When Ti_Ta in TaInSr2O6 in No. 12 (growth conditions giving the lowest defect formation energy) is calculated with r2SCAN with HSE06 band edges (remark: further charges may be stable), the defect formation energy with EF halfway between the VBM and CBM is -0.20 eV.

We ran r2SCAN with HSE06 band edges on K_Ba in Sc4Ba3O9 in No. 166 (6c site (0, 0, 0.42), most favorable growth conditions for this defect) and found that its defect formation energy with EF halfway between the VBM and CBM is -0.60 eV.

We ran r2SCAN with HSE06 band edges on Al on Ge's site in alpha-PbO2-type GeO2 in Pbcn (in the growth that favours it most) (remark: further charges may be stable) and found that its defect formation energy with EF halfway between the VBM and CBM is 0.82 eV.

We ran r2SCAN with HSE06 band edges on interstitial Cu in rhombohedral BaTiO3 in R3m (in the growth that favours it most) (remark: further charges may be stable) and found that its defect formation energy with EF halfway between the VBM and CBM is 2.77 eV.

When Nb_Zr in scheelite-type ZrGeO4 (growth conditions giving the lowest defect formation energy) is calculated with r2SCAN with HSE06 band edges, the defect formation energy with EF halfway between the VBM and CBM is 0.06 eV.

We ran r2SCAN with HSE06 band edges on Zn_i in Zn2BaO3 in No. 71 (growth conditions giving the lowest defect formation energy) and found that its defect formation energy with EF halfway between the VBM and CBM is 2.39 eV.

We ran r2SCAN+rVV10 with HSE06 band edges on O_Cl in SrSn2Cl6·5H2O in No. 15 (8f position, fractional coordinates 0.14, 0.17, 0.96, with the compound's decomposition products as reservoirs) and found that its defect formation energy with EF halfway between the VBM and CBM is 1.02 eV.

We ran r2SCAN with HSE06 band edges on O_N in SnMgN2 in No. 33 (4a position, fractional coordinates 0.08, 0.62, 0.38, equilibrated with the crystal's decomposition phases) and found that its defect formation energy with EF halfway between the VBM and CBM is 0.78 eV.

When Ta_Bi in Ta3Bi7O18 in No. 1 (Wyckoff site 1a, (x, y, z) = (0.62, 0.8, 0.62), atomic chemical potentials minimizing the defect formation energy) is calculated with r2SCAN with HSE06 band edges (remark: further charges may be stable), the defect formation energy with EF halfway between the VBM and CBM is 0.49 eV.

When Mn_Mg in MgCu2SiS4 in No. 121 (growth conditions giving the lowest defect formation energy) is calculated with r2SCAN with HSE06 band edges, the defect formation energy with EF halfway between the VBM and CBM is -0.01 eV.

When In on Zn's site in Zn3O(SO4)2 in P21/m (site 2a at 0 0 0, in the growth that favours it most) is calculated with r2SCAN with HSE06 band edges, the defect formation energy with EF halfway between the VBM and CBM is 0.53 eV.

When K_Ba in Sr3Ba3Sb2N2 in No. 194 (growth conditions giving the lowest defect formation energy) is calculated with r2SCAN+rVV10 with HSE06 band edges, the defect formation energy with EF halfway between the VBM and CBM is 0.56 eV.